transition-state theory on RPBE//r²SCAN+rVV10 predicts that the reaction NH2* → NH* + H* (decomposition of an adsorbed fragment; the group's H moves to a surface C atom that is bonded to its site) at the two atoms of one dimer (C-NH2 and bare C) on otherwise H-saturated diamond(001)-2×1 slab (1.01 nm² cell) (remark: r2SCAN+rVV10 missed its lab check on barriers) has a log10 of the rate constant of crossing the barrier in s⁻¹ (from the start of the path, 700 °C) of 6.4, a log10 of the rate constant of crossing the barrier in s⁻¹ (from the start of the path, 900 °C) of 7.5 and a log10 of the rate constant of crossing the barrier in s⁻¹ (from the start of the path, 1100 °C) of 8.4.
transition-state theory on rev-vdW-DF2//r²SCAN+rVV10 predicts that the reaction SiH3(NiPr2) → SiH3* + NiPr2* (dissociative adsorption) on bare TiO$_2$(101) in the anatase structure (1.16 nm² cell) (remark: r2SCAN+rVV10 missed its lab check on barriers) has a log10 of the rate constant of crossing the barrier in s⁻¹ (from the adsorbed state, 100 °C) of 3.7, a log10 of the rate constant of crossing the barrier in s⁻¹ (from the adsorbed state, 200 °C) of 5.6, a log10 of the rate constant of crossing the barrier in s⁻¹ (from the adsorbed state, 300 °C) of 6.8 and a log10 of the rate constant of crossing the barrier in s⁻¹ (from the adsorbed state, 400 °C) of 7.6.
transition-state theory on HSE06-D3(BJ)//r²SCAN+rVV10 predicts that the reaction O-MoF5* + H2O → O-MoF4(OH)* + HF (co-reactant's ligand exchange; following O-H* + MoF6 → O-MoF5* + HF; the grafted Mo is bonded to one O and one OH of the surface) on amorphous InGaZnO4 with 6.9 OH per nm² (1.16 nm² cell) (remark: r2SCAN+rVV10 missed its lab check on barriers; a higher saddle may lie on the way; one patch of a glass that a learned potential made; the products lie above the transition state; the saddle may be that of another motion) has a log10 of the rate constant of crossing the barrier in s⁻¹ (from the adsorbed state, 100 °C) of 7.4, a log10 of the rate constant of crossing the barrier in s⁻¹ (from the adsorbed state, 200 °C) of 8.7, a log10 of the rate constant of crossing the barrier in s⁻¹ (from the adsorbed state, 300 °C) of 9.6 and a log10 of the rate constant of crossing the barrier in s⁻¹ (from the adsorbed state, 400 °C) of 10.2.
transition-state theory on HSE06-D3(BJ)//r²SCAN+rVV10 gives the reaction SiH3* → SiH2* + H* (decomposition of an adsorbed fragment; the group's H moves to a surface Si atom that is bonded to its site) at the two atoms of one dimer (Si-SiH3 and bare Si) on otherwise H-passivated 3C-SiC(001)-2×1 (1.52 nm² cell) (remark: r2SCAN+rVV10 missed its lab check on barriers) a log10 of the rate constant of crossing the barrier in s⁻¹ (1100 °C) of 9.2, a log10 of the rate constant of crossing the barrier in s⁻¹ (1350 °C) of 9.8 and a log10 of the rate constant of crossing the barrier in s⁻¹ (1600 °C) of 10.2.
transition-state theory on RPBE//r²SCAN+rVV10 predicts that the reaction CH3* → CH2* + H* (decomposition of an adsorbed fragment; the group's H moves to a surface Ga atom that is two bonds from its site, and its C atom bonds to a surface Sb atom that is bonded to its site) at two bonded surface atoms (Ga-CH3 and Sb-H) on otherwise adsorbate-free GaSb(110) surface (1.58 nm² cell) (remark: r2SCAN+rVV10 missed its lab check on barriers; a structure isn't fully relaxed) has a log10 of the rate constant of crossing the barrier in s⁻¹ (400 °C) of -9.5, a log10 of the rate constant of crossing the barrier in s⁻¹ (550 °C) of -5.4 and a log10 of the rate constant of crossing the barrier in s⁻¹ (700 °C) of -2.5.
transition-state theory on ωB97M-V//r²SCAN+rVV10 predicts that the reaction O-H* + WF6 → O-WF5* + HF (first ligand exchange) on α-SiO$_2$(10$\bar{1}$0) quartz with 7.6 vicinal Si–OH per nm² (1.31 nm² cell) (remark: r2SCAN+rVV10 missed its lab check on barriers) has a log10 of the rate constant of crossing the barrier in s⁻¹ (from the adsorbed state, 300 °C) of 6.1 and a log10 of the rate constant of crossing the barrier in s⁻¹ (from the adsorbed state, 400 °C) of 6.8.
transition-state theory on rev-vdW-DF2//r²SCAN+rVV10 gives the reaction O-H* + InMe3 → O-InMe2* + CH4 (first ligand exchange) on hydroxylated bixbyite Y2O3(111), with 3.1 bridging OH per nm² (1.94 nm² cell) (remark: r2SCAN+rVV10 missed its lab check on barriers) a log10 of the rate constant of crossing the barrier in s⁻¹ (from the adsorbed state, 100 °C) of -0.5, a log10 of the rate constant of crossing the barrier in s⁻¹ (from the adsorbed state, 200 °C) of 2.4, a log10 of the rate constant of crossing the barrier in s⁻¹ (from the adsorbed state, 300 °C) of 4.2 and a log10 of the rate constant of crossing the barrier in s⁻¹ (from the adsorbed state, 400 °C) of 5.5.
transition-state theory on rev-vdW-DF2//r²SCAN+rVV10 predicts that the reaction CH3* + H* → CH4(g) (recombinative desorption) at two bonded surface atoms (Ga-CH3 and As-H) on otherwise clean GaAs(110), strained by +1.5% in its plane (1.39 nm² cell) (remark: r2SCAN+rVV10 missed its lab check on barriers; a higher saddle may lie on the way) has a log10 of the rate constant of crossing the barrier in s⁻¹ (400 °C) of 2.4, a log10 of the rate constant of crossing the barrier in s⁻¹ (550 °C) of 4.4 and a log10 of the rate constant of crossing the barrier in s⁻¹ (700 °C) of 5.8.
transition-state theory on HSE06-D3(BJ)//r²SCAN+rVV10 gives the reaction O-ZnEt* + H2O → O-Zn(OH)* + C2H6 (co-reactant's ligand exchange; following O-H* + ZnEt2 → O-ZnEt* + C2H6; the grafted Zn is bonded to one O and two OH of the surface) on hydroxylated Al$_2$O$_3$(0001) of the α phase, with 15.3 bridging OH groups per nm² (1.37 nm² cell) (remark: r2SCAN+rVV10 missed its lab check on barriers; the reference surface relaxed to a lower form) a log10 of the rate constant of crossing the barrier in s⁻¹ (from the adsorbed state, 300 °C) of 1.4 and a log10 of the rate constant of crossing the barrier in s⁻¹ (from the adsorbed state, 400 °C) of 3.1.
transition-state theory on r²SCAN+rVV10 gives the ligand transfer F* + AlH(CH3)2 → H* + AlF(CH3)2, which hands H to a top Al atom (originally bonded to 6 F) on α-AlF3(01-12) at its sixfold site (1.92 nm² cell) (remark: this method missed its lab check on barriers; a higher saddle may lie on the way; a lower path may exist; the products lie above the transition state) a log10 of the rate constant of crossing the barrier in s⁻¹ (from the start of the path, 150 °C) of 0.7, a log10 of the rate constant of crossing the barrier in s⁻¹ (from the start of the path, 250 °C) of 3.1 and a log10 of the rate constant of crossing the barrier in s⁻¹ (from the start of the path, 350 °C) of 4.8.
transition-state theory on r²SCAN+rVV10 gives the reaction SiH2(g) + H* → SiH3* (insertion in a surface bond) at a surface N atom on H-covered (000$\bar{1}$) surface of GaN (H on three top atoms in four, 1.05 nm² cell) (remark: not checked against measurements) a log10 of the rate constant of crossing the barrier in s⁻¹ (from the adsorbed state, 700 °C) of -0.6, a log10 of the rate constant of crossing the barrier in s⁻¹ (from the adsorbed state, 900 °C) of 2.0 and a log10 of the rate constant of crossing the barrier in s⁻¹ (from the adsorbed state, 1100 °C) of 3.7.
transition-state theory on rev-vdW-DF2//r²SCAN+rVV10 gives the etch step *Ta + *OH + HF(g) + H2O(g) → *Ta-F + H2O(g) + H2O(g) (HF turning OH into H2O, with H2O as the proton's relay) on amorphous Ta2O5 with 4.7 OH per nm² (at a site with one Ta that starts bonded to O at 1.88, O at 1.89, O at 1.90, O at 1.91 and O at 2.05 Å, 1.27 nm² cell) (remark: not checked against measurements; one patch of a glass that a learned potential made; the products lie above the transition state; the saddle may be that of another motion; the surface is metastable, as it has a lower form) a log10 of the rate constant of crossing the barrier in s⁻¹ (from the adsorbed state, 25 °C) of 5.2, a log10 of the rate constant of crossing the barrier in s⁻¹ (from the adsorbed state, 250 °C) of 8.0 and a log10 of the rate constant of crossing the barrier in s⁻¹ (from the adsorbed state, 600 °C) of 9.5.
transition-state theory on HSE06-D3(BJ)//r²SCAN+rVV10 with a CCSD(T) cluster correction predicts that the etch step (*N)2(*NH)SiF + HCl(g) + NH3(g) → (*N)2SiClF···*NH2 + NH3(g) (HCl adding across the Si-N back bond (to *NH), with NH3 as the proton's relay) on (0001) face of beta-Si$_3$N$_4$ carrying 6.0 NH$_2$ and 6.0 NH groups per square nanometer (1.50 nm² cell) (remark: r2SCAN+rVV10 missed its lab check on barriers; a higher saddle may lie on the way; a proton is already shared or passed in the adsorbed state; the saddle covers only a later part of the step) has a log10 of the rate constant of crossing the barrier in s⁻¹ (from the adsorbed state, 25 °C) of -37.2, a log10 of the rate constant of crossing the barrier in s⁻¹ (from the adsorbed state, 250 °C) of -15.9 and a log10 of the rate constant of crossing the barrier in s⁻¹ (from the adsorbed state, 600 °C) of -4.5.
transition-state theory on rev-vdW-DF2//r²SCAN+rVV10 predicts that the etch step (*Ge)2(*GeH)GeH + HF(g) → (*Ge)2GeHF + *GeH2 (HF breaking the Ge-Ge dimer bond) on Ge(100)-(2×1), with one H on each dimer atom (1.28 nm² cell) (remark: r2SCAN+rVV10 missed its lab check on barriers) has a log10 of the rate constant of crossing the barrier in s⁻¹ (from the adsorbed state, 25 °C) of -8.5 and a log10 of the rate constant of crossing the barrier in s⁻¹ (from the adsorbed state, 250 °C) of 0.4.
transition-state theory on r²SCAN+rVV10 predicts that the ligand transfer F* + SiCl4 → Cl* + SiFCl3, which hands Cl to the added Zn atom (originally bonded to 5 F) on ZnF2(110) with one added ZnF2 unit (1.65 nm² cell) (remark: this method missed its lab check on barriers; a barrierless path may exist; the products lie above the transition state) has a log10 of the rate constant of crossing the barrier in s⁻¹ (from the adsorbed state, 150 °C) of 10.0, a log10 of the rate constant of crossing the barrier in s⁻¹ (from the adsorbed state, 250 °C) of 10.4 and a log10 of the rate constant of crossing the barrier in s⁻¹ (from the adsorbed state, 350 °C) of 10.7.
transition-state theory on r²SCAN+rVV10 predicts that the etch step *OH + *OH → *O + H2O(g) (H2O forming from OH and a neighbouring OH; once the site has reacted with 2 HCl) on bare tetragonal SrTiO3(001), TiO2-ended (1.21 nm² cell) (remark: not checked against measurements; the initial surface may have a lower form; the products lie above the transition state) has a log10 of the rate constant of crossing the barrier in s⁻¹ (25 °C) of -0.7, a log10 of the rate constant of crossing the barrier in s⁻¹ (250 °C) of 5.1 and a log10 of the rate constant of crossing the barrier in s⁻¹ (600 °C) of 8.2.
transition-state theory on HSE06-D3(BJ)//r²SCAN+rVV10 gives the etch step *OH + *OH → *O + H2O(g) (H2O forming from OH and a neighbouring OH; once the site has reacted with 2 HBr) on ZnO(10$\bar{1}$0) (wurtzite, P6_3mc, clean surface) (1.34 nm² cell) (remark: not checked against measurements; the initial surface may have a lower form; the products lie above the transition state) a log10 of the rate constant of crossing the barrier in s⁻¹ (25 °C) of -20.4, a log10 of the rate constant of crossing the barrier in s⁻¹ (250 °C) of -5.8 and a log10 of the rate constant of crossing the barrier in s⁻¹ (600 °C) of 2.0.
transition-state theory on HSE06-D3(BJ)//r²SCAN+rVV10 gives the reaction Bi (adatom) + As (top layer) → Bi (top layer) + As (adatom) (an adatom's exchange into the top layer) on clean InAs(110) (1.57 nm² cell) (remark: not checked against measurements) a log10 of the rate constant of crossing the barrier in s⁻¹ (400 °C) of 6.0, a log10 of the rate constant of crossing the barrier in s⁻¹ (550 °C) of 7.2 and a log10 of the rate constant of crossing the barrier in s⁻¹ (700 °C) of 8.0.
transition-state theory on rev-vdW-DF2//r²SCAN+rVV10 gives the etch step (*Ge)2(*GeH)Si(OH) + HF(g) + HF(g) → (*Ge)2SiF(OH) + *GeH2 + HF(g) (HF breaking the Si-Ge dimer bond, with a second HF as the proton's relay) on Si$_{0.5}$Ge$_{0.5}$(100) fully covered by OH–Si–Ge–H dimers, with the adsorbates on alternating sides of the row (at the Si that starts bonded to O at 1.66, Ge at 2.39, Ge at 2.39 and Ge at 2.46 Å, whose 2.46 Å bond breaks, 1.22 nm² cell) (remark: r2SCAN+rVV10 missed its lab check on barriers; a higher saddle may lie on the way; one random arrangement of the alloy) a log10 of the rate constant of crossing the barrier in s⁻¹ (from the adsorbed state, 25 °C) of -9.7, a log10 of the rate constant of crossing the barrier in s⁻¹ (from the adsorbed state, 250 °C) of -0.1 and a log10 of the rate constant of crossing the barrier in s⁻¹ (from the adsorbed state, 600 °C) of 5.0.
transition-state theory on r²SCAN+rVV10 predicts that the etch step *RuO2Cl + *Cl → RuO2Cl2(g) (the Ru is an adatom, and takes Cl from the terrace) on Ru(10$\bar{1}$0) bearing 6.5 terrace Cl per nm² (0.92 nm² cell) (remark: not checked against measurements; a higher saddle may lie on the way; r2SCAN+rVV10's magnetism here may be an artefact; the products lie above the transition state; the saddle may be that of another motion) has a log10 of the rate constant of crossing the barrier in s⁻¹ (25 °C) of -0.5, a log10 of the rate constant of crossing the barrier in s⁻¹ (250 °C) of 5.1 and a log10 of the rate constant of crossing the barrier in s⁻¹ (600 °C) of 8.1.
transition-state theory on HSE06-D3(BJ)//r²SCAN+rVV10 gives the etch step (*NH)2(*O)Si(OH) + HF(g) + HF(g) → (*NH)2SiF(OH) + *OH + HF(g) (HF breaking the Si-O back bond, with a second HF as the proton's relay) on amorphous Si$_2$N$_2$O surface bearing 1.7 NH$_2$ groups, 3.4 OH groups and 3.4 NH groups per square nanometer (at the Si that starts bonded to O at 1.62, O at 1.66, N at 1.70 and N at 1.73 Å, whose 1.66 Å bond breaks, 1.18 nm² cell) (remark: r2SCAN+rVV10 missed its lab check on barriers; a higher saddle may lie on the way; a lower path may exist; its edge-sharing tetrahedra may be unusually reactive; one patch of a glass that a learned potential made; one site of one small amorphous model; the surface is metastable, as it has a lower form) a log10 of the rate constant of crossing the barrier in s⁻¹ (from the adsorbed state, 25 °C) of -35.7, a log10 of the rate constant of crossing the barrier in s⁻¹ (from the adsorbed state, 250 °C) of -15.0 and a log10 of the rate constant of crossing the barrier in s⁻¹ (from the adsorbed state, 600 °C) of -3.9.
transition-state theory on r²SCAN+rVV10 gives the etch step *OH + *OH → *O + H2O(g) (H2O forming from OH and a neighbouring OH; once the site has reacted with 2 HCl) on pristine bixbyite In$_2$O$_3$(111) (1.78 nm² cell) (remark: not checked against measurements; the initial surface may have a lower form; the products lie above the transition state) a log10 of the rate constant of crossing the barrier in s⁻¹ (25 °C) of -11.5, a log10 of the rate constant of crossing the barrier in s⁻¹ (250 °C) of -0.9 and a log10 of the rate constant of crossing the barrier in s⁻¹ (600 °C) of 4.6.
transition-state theory on rev-vdW-DF2//r²SCAN+rVV10 gives the reaction Si2H6(g) → SiH3* + SiH3* (dissociative adsorption; SiH3 goes to the N atom and SiH3 to the Al atom) at two bonded surface atoms (bare Al and bare N) on clean (11$\bar{2}$0) AlN (1.07 nm² cell) (remark: r2SCAN+rVV10 missed its lab check on barriers; a higher saddle may lie on the way) a log10 of the rate constant of crossing the barrier in s⁻¹ (from the adsorbed state, 1100 °C) of 12.3 and a log10 of the rate constant of crossing the barrier in s⁻¹ (from the adsorbed state, 1350 °C) of 12.6.
transition-state theory on r²SCAN+rVV10 gives the reaction O-H* + ZnEt2 → O-ZnEt* + C2H6 (first ligand exchange) on hydroxylated monoclinic ZrO2(-111), with 2.3 terminal OH, 2.3 bridging OH and 2.3 H2O per nm² (1.33 nm² cell) (remark: this method missed its lab check on barriers; other bonds change too) a log10 of the rate constant of crossing the barrier in s⁻¹ (from the adsorbed state, 100 °C) of 7.5, a log10 of the rate constant of crossing the barrier in s⁻¹ (from the adsorbed state, 200 °C) of 8.7, a log10 of the rate constant of crossing the barrier in s⁻¹ (from the adsorbed state, 300 °C) of 9.5 and a log10 of the rate constant of crossing the barrier in s⁻¹ (from the adsorbed state, 400 °C) of 10.1.
transition-state theory on HSE06-D3(BJ)//r²SCAN+rVV10 gives the reaction O-H* + InMe3 → O-InMe2* + CH4 (first ligand exchange) on La$_2$O$_3$ (0001) (hexagonal, hydroxylated, 10.0 OH/nm²) (1.20 nm² cell) (remark: r2SCAN+rVV10 missed its lab check on barriers) a log10 of the rate constant of crossing the barrier in s⁻¹ (from the adsorbed state, 100 °C) of 1.9, a log10 of the rate constant of crossing the barrier in s⁻¹ (from the adsorbed state, 200 °C) of 4.1, a log10 of the rate constant of crossing the barrier in s⁻¹ (from the adsorbed state, 300 °C) of 5.5 and a log10 of the rate constant of crossing the barrier in s⁻¹ (from the adsorbed state, 400 °C) of 6.5.
transition-state theory on rev-vdW-DF2//r²SCAN+rVV10 predicts that the etch step (*O)2(*SiCl)SiCl + Cl(g) → (*O)2SiCl2 + *SiCl• (Cl• breaking the Si-Si dimer bond; O inserted in two of its back bonds) on Si(100)-(2×1) surface with every surface dimer terminated by one Cl per atom (1.18 nm² cell) (remark: r2SCAN+rVV10 missed its lab check on barriers; a lower path may exist; semilocal DFT tends to lower or remove radicals' barriers) has a log10 of the rate constant of crossing the barrier in s⁻¹ (from the adsorbed state, 25 °C) of 7.8, a log10 of the rate constant of crossing the barrier in s⁻¹ (from the adsorbed state, 250 °C) of 9.8 and a log10 of the rate constant of crossing the barrier in s⁻¹ (from the adsorbed state, 600 °C) of 10.9.
transition-state theory on rev-vdW-DF2//r²SCAN+rVV10 gives the reaction GaCl3(g) → GaCl2* + Cl* (dissociative adsorption; GaCl2 goes to the P atom and Cl to the Ga atom) at two bonded surface atoms (bare Ga and bare P) on clean GaP(110) (1.25 nm² cell) (remark: r2SCAN+rVV10 missed its lab check on barriers) a log10 of the rate constant of crossing the barrier in s⁻¹ (from the adsorbed state, 400 °C) of 7.4, a log10 of the rate constant of crossing the barrier in s⁻¹ (from the adsorbed state, 550 °C) of 8.5 and a log10 of the rate constant of crossing the barrier in s⁻¹ (from the adsorbed state, 700 °C) of 9.2.